Cs₂SrThSe₄ (cesium strontium thorium selenide) (#10)
functional: r2SCAN+rVV10
average Bader volume per Cs atom: 39.2 Å^3
average Bader volume per Sr atom: 19.7 Å^3
average Bader volume per Th atom: 22.6 Å^3
average Bader volume per Se atom: 40.8 Å^3

AuCsSe₃Si (#12)
functional: r2SCAN+rVV10
average Bader volume per Cs atom: 39.7 Å^3
average Bader volume per Au atom: 31.8 Å^3
average Bader volume per Si atom: 8.3 Å^3
average Bader volume per Se atom: 35.5 Å^3

FeAlO₄ (iron aluminum oxide) (#109)
functional: r2SCAN+U
average Bader volume per Fe atom: 6.3 Å^3
average Bader volume per Al atom: 3.1 Å^3
average Bader volume per O atom: 11.2 Å^3

Y₂CuZn₃Ga₄ intermetallic (#115)
functional: r2SCAN
average Bader volume per Y atom: 16.5 Å^3
average Bader volume per Cu atom: 16.2 Å^3
average Bader volume per Zn atom: 17.1 Å^3
average Bader volume per Ga atom: 19.0 Å^3

HgS2O6F2 (P-3)
functional: r2SCAN+rVV10
average Bader volume per Hg atom: 17.6 Å^3
average Bader volume per S atom: 3.7 Å^3
average Bader volume per O atom: 15.9 Å^3
average Bader volume per F atom: 15.1 Å^3

LaAgAl₂ intermetallic (#63)
functional: r2SCAN
average Bader volume per La atom: 24.2 Å^3
average Bader volume per Ag atom: 30.2 Å^3
average Bader volume per Al atom: 18.6 Å^3

Ge₂LiMnO₆ (#15)
functional: r2SCAN+U
average Bader volume per Li atom: 3.5 Å^3
average Bader volume per Mn atom: 8.0 Å^3
average Bader volume per Ge atom: 7.5 Å^3
average Bader volume per O atom: 14.4 Å^3

HLi₄O₁₅P₅ (#2)
functional: r2SCAN
average Bader volume per Li atom: 3.2 Å^3
average Bader volume per H atom: 1.1 Å^3
average Bader volume per P atom: 2.8 Å^3
average Bader volume per O atom: 15.4 Å^3

colusite Cu₁₃Ge₃S₁₆W
functional: r2SCAN
average Bader volume per Cu atom: 13.4 Å^3
average Bader volume per Ge atom: 13.2 Å^3
average Bader volume per W atom: 13.9 Å^3
average Bader volume per S atom: 22.6 Å^3

MgCoMn₃O₈ (magnesium cobalt manganese oxide) (#12)
functional: r2SCAN+U
average Bader volume per Mg atom: 4.6 Å^3
average Bader volume per Co atom: 7.6 Å^3
average Bader volume per Mn atom: 7.3 Å^3
average Bader volume per O atom: 13.3 Å^3

Sr₃CaLa₂Te₆ (strontium calcium lanthanum telluride) (#12)
functional: r2SCAN+rVV10
average Bader volume per Sr atom: 20.3 Å^3
average Bader volume per Ca atom: 15.2 Å^3
average Bader volume per La atom: 24.9 Å^3
average Bader volume per Te atom: 48.6 Å^3

ErCrO₄ (erbium chromium oxide) (#98)
functional: r2SCAN+U
average Bader volume per Er atom: 12.1 Å^3
average Bader volume per Cr atom: 7.6 Å^3
average Bader volume per O atom: 14.3 Å^3

P₁₄Si₈Sr₃ (#14)
functional: r2SCAN
average Bader volume per Sr atom: 19.9 Å^3
average Bader volume per Si atom: 10.4 Å^3
average Bader volume per P atom: 28.5 Å^3

Ba₂Cu₃FO₆Y (#47)
functional: r2SCAN+U
average Bader volume per Ba atom: 22.6 Å^3
average Bader volume per Y atom: 11.9 Å^3
average Bader volume per Cu atom: 11.0 Å^3
average Bader volume per O atom: 12.6 Å^3
average Bader volume per F atom: 12.6 Å^3

Ag₅Au₄Sb (silver gold antimonide) (#2)
functional: r2SCAN
average Bader volume per Ag atom: 16.4 Å^3
average Bader volume per Au atom: 19.8 Å^3
average Bader volume per Sb atom: 20.0 Å^3

ZrFeIrGa (F-43m)
functional: r2SCAN
average Bader volume per Zr atom: 12.5 Å^3
average Bader volume per Fe atom: 13.3 Å^3
average Bader volume per Ir atom: 22.2 Å^3
average Bader volume per Ga atom: 13.5 Å^3

CaMg₆In₄ intermetallic (#187)
functional: r2SCAN
average Bader volume per Ca atom: 18.6 Å^3
average Bader volume per Mg atom: 9.0 Å^3
average Bader volume per In atom: 50.4 Å^3

Zn3Mn2Ta4O16 (P1)
functional: r2SCAN+U
average Bader volume per Zn atom: 9.6 Å^3
average Bader volume per Mn atom: 8.2 Å^3
average Bader volume per Ta atom: 9.2 Å^3
average Bader volume per O atom: 12.9 Å^3

CoPt₆Ga intermetallic (#123)
functional: r2SCAN
average Bader volume per Co atom: 9.7 Å^3
average Bader volume per Pt atom: 16.3 Å^3
average Bader volume per Ga atom: 10.3 Å^3

Rb2VO2F3 (Pnma)
functional: r2SCAN
average Bader volume per Rb atom: 24.1 Å^3
average Bader volume per V atom: 6.6 Å^3
average Bader volume per O atom: 16.3 Å^3
average Bader volume per F atom: 14.0 Å^3

K3Ti2Br9 (P21)
functional: r2SCAN+U+rVV10
average Bader volume per K atom: 23.1 Å^3
average Bader volume per Ti atom: 10.2 Å^3
average Bader volume per Br atom: 37.9 Å^3

C₃₀H₃₀N₈O₆ (#2)
functional: r2SCAN+rVV10
average Bader volume per C atom: 9.2 Å^3
average Bader volume per H atom: 5.8 Å^3
average Bader volume per O atom: 18.0 Å^3
average Bader volume per N atom: 14.5 Å^3

Ca₂Pd₂Ge (calcium palladium germanide) (#43)
functional: r2SCAN
average Bader volume per Ca atom: 14.6 Å^3
average Bader volume per Pd atom: 26.3 Å^3
average Bader volume per Ge atom: 25.4 Å^3

ScRhIn intermetallic (#63)
functional: r2SCAN
average Bader volume per Sc atom: 11.7 Å^3
average Bader volume per Rh atom: 20.7 Å^3
average Bader volume per In atom: 24.0 Å^3

Na4CoO4 (P-1)
functional: r2SCAN+U
average Bader volume per Na atom: 8.9 Å^3
average Bader volume per Co atom: 9.5 Å^3
average Bader volume per O atom: 19.0 Å^3

Zr₂VNi₄As₄ (zirconium vanadium nickel arsenide) (#6)
functional: r2SCAN
average Bader volume per Zr atom: 13.3 Å^3
average Bader volume per V atom: 10.8 Å^3
average Bader volume per Ni atom: 12.8 Å^3
average Bader volume per As atom: 19.9 Å^3

YbFe₅P₃ (ytterbium iron phosphide) (#62)
functional: r2SCAN
average Bader volume per Yb atom: 13.7 Å^3
average Bader volume per Fe atom: 11.0 Å^3
average Bader volume per P atom: 16.7 Å^3

TiPt₅Ga intermetallic (#123)
functional: r2SCAN
average Bader volume per Ti atom: 8.7 Å^3
average Bader volume per Pt atom: 18.1 Å^3
average Bader volume per Ga atom: 10.4 Å^3

Br₆GeMnNa₂ (#146)
functional: r2SCAN+U+rVV10
average Bader volume per Na atom: 9.5 Å^3
average Bader volume per Mn atom: 12.5 Å^3
average Bader volume per Ge atom: 17.9 Å^3
average Bader volume per Br atom: 37.7 Å^3

Co₃SnTe₅ (cobalt tin telluride) (#10)
functional: r2SCAN
average Bader volume per Co atom: 12.9 Å^3
average Bader volume per Sn atom: 22.7 Å^3
average Bader volume per Te atom: 26.5 Å^3

CaBe2Ge2 (P4/nmm)
functional: r2SCAN
average Bader volume per Ca atom: 13.2 Å^3
average Bader volume per Be atom: 3.6 Å^3
average Bader volume per Ge atom: 29.4 Å^3

C₁₆H₁₀CuF₆N₂O₂ (#2)
functional: r2SCAN+rVV10
average Bader volume per N atom: 12.5 Å^3
average Bader volume per H atom: 6.1 Å^3
average Bader volume per Cu atom: 10.9 Å^3
average Bader volume per C atom: 9.4 Å^3
average Bader volume per O atom: 13.1 Å^3
average Bader volume per F atom: 15.0 Å^3